DFT results

compound; functional; remark; result
a single Al adatom on Al(111) with Mn in a quarter of its top layer; transition-state theory on r2SCAN+rVV10 with PBEsol's prefactor; "not checked against measurements; the adatom is metastable, as it's lower once it enters or rearranges the surface; the adatom is partly embedded, or the surface buckles under it; the added element's arrangement is assumed; only a scale, as the barrier is under 3 kT"; "rate constant k_hop(100 °C) per path, easiest direction 6.4e+11 s⁻¹; rate constant k_hop(250 °C) per path, easiest direction 1.4e+12 s⁻¹; rate constant k_hop(400 °C) per path, easiest direction 2.3e+12 s⁻¹"
isolated Pb adatom on Hf(0001); transition-state theory on PBEsol; "the same calculation in r2SCAN+rVV10 missed its lab check on barriers; only a scale, as the barrier is under 3 kT"; "rate constant k_hop(250 °C) per path, easiest direction 6.1e+10 s⁻¹; rate constant k_hop(400 °C) per path, easiest direction 1.2e+11 s⁻¹"